Simulation summary

According to DFT-r2SCAN, an O atom (bonded to 4 In at 2.19 to 2.28 Å) in amorphous mixed oxide of indium, gallium and zinc in the atomic proportions 4:2:3 (quenched, defect-free, sample ID 4) (remark: such values missed their lab check; a learned potential made the glass) has an electric quadrupole coupling constant C_Q of the O-17 nucleus of -2.39 MHz and an asymmetry ηQ of the quadrupole coupling tensor of 0.10.
At the HSE06 on r²SCAN+rVV10 geometries level, Zn/Si co-substituted AlN in the layered hexagonal phase, kept flat, with cation-site fractions of 8.33% and 8.33%, respectively (εxx = εyy = -3% referred to the wurtzite phase's (0001) plane, one SQS realization, Al40Zn4Si4N48) (remark: this method missed its lab check) shows a computed bandgap energy (counting any defect levels) of 4.36 eV.
At the rev-vdW-DF2 level, CH2CHC on the Co/Si-terminated CoSi(100) surface at an initial Si adatom coverage of 15.4 nm⁻² (periodic surface cell of 1.17 square nanometres) shows a Bader charge on the adsorbate (net) of -1.82 e, an adsorption-induced work function change of -0.22 eV and a harmonic ν_max of the adsorbate of 3129 cm^-1.
According to ωB97M-V/SMD//B3LYP-D4, the transition state in the aqueous cleavage of the Ti-N bond of Ti(OH)3-NHTi(OH)3 (a cluster model of the oxidised surface of a nitride of Ti) by water (helped by NH3) (3 further explicit waters, etchant at 1 mol/L, hydrolysis; at this point: Ti-N breaks) has a Wiberg index of the scissile Ti–N bond to the leaving group of 0.07, a charge of the central Ti in Knizia's intrinsic atomic orbital scheme of 1.51 e and a leaving N atom charge (IAO) of -0.93 e.
At the DFT (LDA) level, h-BN-like Ga0.75Sc0.25N with 33.3% Al substitution on the cation sublattice, layers constrained to be planar (unstressed, disorder represented by a single Ga20Al16Sc12N48 quasirandom cell) shows an a-axis lattice constant of 3.384 Å and a c of 4.369 Å.
At the DD-r²SCAN level, iron at an interstitial site in 4H-SiC (total magnetization (μB): 2 for q = +2, 3 for q = +1, metastable minimum for q = +2) (remark: a lower electronic state was found; such values missed their lab check) shows an emission bandwidth at 0 K for electron capture by a center of charge +2 of 0.39 eV.
According to r²SCAN+rVV10, Si dangling-bond defect of the N_2O≡Si type near the interface of Si4O5N2 on Si(001) (4.1 Å into the amorphous Si4O5N2 from interface 1, total charge 0, reaction: Si-H + H2O → Si-OH + H2) (remark: one path at one site in one model; an end point may not be fully relaxed; not checked against measurements) has an energy of the reaction's starting structure, taking the isolated uncharged passivated site plus H2O in vacuum as zero of -0.49 eV and an energy of the final state with respect to the neutral passivated site alone and a free H2O molecule of -2.40 eV.
At the r²SCAN+rVV10 level, a free-standing ZrO2 slab (parent phase: polar orthorhombic Pca21, orientation: (001), cation layers: 4) (c as polar axis, both surfaces F-substituted, each with 2 × (2 F for one O) per 27 Å², P+ and P− faces as cut) (remark: not checked against measurements; the film left that phase as it relaxed, and what it became depends on the search; the k-mesh can miss a band edge) shows an ionisation energy of the positively polarised face of 7.93 eV, an ionisation energy at the polarisation's negative face of 7.93 eV, an Eea (positively polarised face) of 3.39 eV, an electron affinity χ of the negatively poled surface of 3.38 eV and a computed bandgap energy (counting any surface states) of 4.55 eV.